First-principles data

With PBEsol, we obtain for Li$_{2}$TlGaTe$_{4}$ (space group I-4) a volume per atom of 31.3 Å^3/atom. With r2SCAN, we obtain for Zn$_{3}$MoO$_{6}$ (space group R3) (+2% biaxial strain in the (0001) plane) a ΔE vs. the undeformed cell of 5.239 meV/atom. Calculations on HgCu$_{3}$O$_{2}$ (space group P2) with PBEsol yield a volume per atom of 14.5 Å^3/atom. With PBEsol, we obtain for WPtCu (space group I4mm) a ρ(300 K) of 13.1 micro-ohm cm. Calculations on Cd$_{2}$GeSiP$_{4}$ (space group I-4) with PBE0 yield a calculated E$_{g}$ of 2.72 eV. With SevenNet-0 (machine-learned potential), we obtain for MgZr$_{3}$N (space group Pm-3m) a longitudinal sound speed in the polycrystalline material of 6.454 km s⁻¹, a S-wave velocity of the polycrystalline material of 3.375 km s⁻¹ and a Debye temperature from elastic constants of 420.8 K. With PBEsol, we obtain for Zn$_{2}$SeS (space group P-4m2) (remark: doubtful: two programs disagree under PBEsol) a direction-averaged lattice contribution to the thermal conductivity at room temperature of 18.24 W m-1 K-1, a κ$_{ph}$(300 K) perpendicular to the c axis of 18.87 W m-1 K-1, a lattice thermal conductivity in the c direction at room temperature of 16.97 W m-1 K-1 and an average lattice thermal conductivity of the isotopically pure crystal at room temperature of 19.11 W m-1 K-1. Calculations on LiTlGeF$_{6}$ (space group P312) with LC-ωPBE (remark: without LO-TO splitting) yield a highest-frequency Γ mode without LO–TO splitting of 625 cm^-1. With PBEsol, we obtain for Ca2Rh3Cd (space group R-3m) a volume per atom of 18.5 Å^3/atom. With rVV10, we obtain for ZrPt$_{2}$S$_{2}$Te$_{4}$ (space group P3m1) a formation enthalpy of -0.49 eV/atom. Calculations on rock-salt magnesium oxide (+2.25% uniaxial strain along [111], other dimensions held) with r2SCAN yield a ΔE vs. the undeformed cell of 5.184 meV/atom and a uniaxial stress (+ tensile, − compressive) of 8.388 GPa. With HSE06, we obtain for Hf$_{4}$PtCo (space group P4/mmm) a calculated E$_{g}$ of 0.00 eV. Calculations on Pt$_{2}$SeS (space group Fmmm) with rev-vdW-DF2 yield a volume per atom of 20.5 Å^3/atom. Calculations on Sr$_{2}$SI$_{2}$ (space group P-3m1) with optB88-vdW yield an electron band mass of 0.63 m_e. With SevenNet-0 (machine-learned potential), we obtain for BaAg2SiTeS2Se (space group Cm) a volume per atom of 26.9 Å^3/atom. Calculations on Ga$_{5}$PAsSb$_{3}$ (space group R3m) with r2SCAN yield a unit-cell parameter a of 4.184 Å, a lattice parameter c of 51.20 Å, a crystal density of 5.262 g/cm³, a mean distance to the closest neighbouring atom of 2.505 Å, a min. Ga–1NN distance of 2.360 Å and a largest Ga–ligand distance in the first coordination shell of 2.660 Å. Calculations on RuRhP (space group F-43m) with r2SCAN (remark: without LO-TO splitting) yield a highest-frequency Γ mode without LO–TO splitting of 339 cm^-1. With RPA@r2SCAN, we obtain for Mg2TaN3 (space group Cmc21) a formation enthalpy of -1.16 eV/atom. With PET-MAD-S 1.6+D3(BJ) (machine-learned potential), we obtain for Na3LuF6 (space group R3) a bulk elastic modulus of 52 GPa. Calculations on Ti4Mn (space group I4/m) (on the lattice of Ti4Mo) with AM05 yield an electronic density of states near the Fermi level (within about 0.2 eV) of 1.524 states/eV per atom. Calculations on Fr$_{2}$Tl$_{2}$I$_{3}$Br (space group Pm) with PBEsol (remark: doubtful) yield a directional harmonic mean hole mass ⟨1/m$_{h}$*⟩⁻¹ of 0.976 m_e. Calculations on LiCuGa$_{2}$SeS$_{3}$ (space group P1) with PBEsol yield a bulk elastic modulus of 62 GPa. Calculations on Li$_{2}$Sr$_{2}$PBi (space group P-6m2) with PET-OMat-S (machine-learned potential) yield a volume per atom of 26.1 Å^3/atom. With LDA, we obtain for NbTiMo$_{2}$ (space group F-43m) a volume per atom of 15.5 Å^3/atom. With r2SCAN, we obtain for CsMg4P3 (space group P4/mmm) an electron band mass of 0.36 m_e. With PBEsol, we obtain for Hf2NbN2 (space group R3m) a volume per atom of 13.1 Å^3/atom. With HSE06, we obtain for Ag$_{2}$Ga$_{2}$S$_{3}$Te (space group C2) (+1.5% biaxial strain in the (010) plane) a calculated minimum direct band gap of 1.877 eV, a ΔE vs. the undeformed cell of 2.088 meV/atom and a mean in-plane normal stress in the tension-positive convention of 0.929 GPa. Calculations on stannite copper cadmium tin selenide (-3.6% biaxial strain in the (100) plane, other dimensions held) with r2SCAN yield a mean distance to the closest neighbouring atom of 2.409 Å, a min. Se–1NN distance of 2.357 Å and a largest Se–ligand distance in the first coordination shell of 2.598 Å. Calculations on TiTaRe$_{2}$Mo$_{4}$ (space group R-3m) with PBEsol yield a ρ(300 K) of 6.4 micro-ohm cm. Calculations on Hf$_{2}$PtPd (space group P4/mmm) with PET-MAD-S 1.6 (machine-learned potential) (remark: doubtful: it relaxed to a cell whose proportions differ from the given one's by over 8%) yield a formation enthalpy of -0.82 eV/atom. Calculations on InB$_{3}$P$_{2}$Sb$_{2}$ (space group P-4m2) with HSE06 yield a volume per atom of 17.9 Å^3/atom. With AM05, we obtain for PtNiSi (space group P3m1) (+3.6% uniaxial strain along [1-100]) an electronic density of states near the Fermi level (within about 0.2 eV) of 0.442 states/eV per atom, a ΔE vs. the undeformed cell of 8.157 meV/atom and a uniaxial stress (+ tensile, − compressive) of 5.006 GPa.